{"compound": "free-standing (100) slab of polar orthorhombic (Pca21) HfO2 with 2 cation layers", "system": "polar axis along c, 2 H2O adsorbed on each surface per 25 Å² cell", "method": "r2SCAN+rVV10", "remark": "not checked against measurements", "mid-film polar off-centering as a proportion of bulk, measured along the bulk off-centering direction [%]": 99, "magnitude of the in-plane cation–anion polar displacement at the film center [Å]": 0.285, "unsigned cation–anion polar displacement along the film normal at mid-thickness [Å]": 0.000}
{"compound": "free-standing (100) slab of polar orthorhombic (Pca21) ZrO2 with 12 cation layers", "system": "polar c axis, bare surfaces", "method": "r2SCAN+rVV10", "remark": "not checked against measurements", "mid-film polar off-centering as a proportion of bulk, measured along the bulk off-centering direction [%]": 98, "magnitude of the in-plane cation–anion polar displacement at the film center [Å]": 0.283, "unsigned cation–anion polar displacement along the film normal at mid-thickness [Å]": 0.000}
{"compound": "free-standing wurtzite (P6_3mc) ZnO(0001) slab with 2 cation layers", "system": "OH⁻/H⁺ adsorbed on the positive/negative polar surface, 2 of each per 2×2 supercell of area 36 Å²", "method": "r2SCAN+rVV10", "remark": "not checked against measurements", "mid-film polar off-centering as a proportion of bulk, measured along the bulk off-centering direction [%]": 103, "magnitude of the in-plane cation–anion polar displacement at the film center [Å]": 0.035, "cation off-centering with respect to the anion sublattice in the middle of the film, toward the positive face [Å]": 0.640}